Simulation summary

According to r2SCAN, Gd2ZnGa3 in Cm has a volume magnetization μ$_{0M}$ of 1.47 T and a spin polarization ratio at the Fermi level of 30 %.